Simulation summary

With PET-MAD-S 1.6 (machine-learned potential), we obtain for HgAg7Pd6 (space group C2) a ΔEf of -0.06 eV per atom.

Calculations on the (11-20) surface of LaRbSe2 (space group R-3m) (d_slab = 13.2 Å) with HSEsol yield a theoretical band gap Eg of 2.78 eV.

With rVV10, we obtain for V_Mo⁰ (site 2 of 2) in SnMo2WS8 (space group P3m1) (relative to the pure elements, supercell of 36 atoms) a defect formation enthalpy ΔHf of 5.14 eV.

With r2SCAN, we obtain for a (11-20) surface slab of CuSrAs (ca. 8 Å thick, in the ordered crystal's own setting, outermost As sites occupied by Bi) a density of electronic states g(E) within roughly 0.2 eV on either side of the Fermi level of 0.281 states/eV per atom.

With optPBE-vdW, we obtain for V_W⁰ (site 3 of 4) in ordered W0.875Mo0.125N (space group P2) (relative to the pure elements, supercell of 32 atoms) (remark: doubtful: it includes the strain energy of another functional's geometry) a defect formation enthalpy ΔHf of -2.80 eV.

With LDA, we obtain for the (100) surface of AlAu (space group Pnma) (d_slab = 12.4 Å) a work function of 4.54 eV.

Calculations on the (11-20) surface of BiGaCsH (space group P3m1) (d_slab = 11.3 Å) with HISS yield a theoretical band gap Eg of 1.81 eV.

With r2SCAN+D3(BJ), we obtain for Ga_Pt (next to 5 S and 1 Se) in Pt4S3Se3Te2 (space group P1) (1 in every 8 substituted) a density of electronic states g(E) within roughly 0.4 eV on either side of the Fermi level of 0.226 states/eV per atom.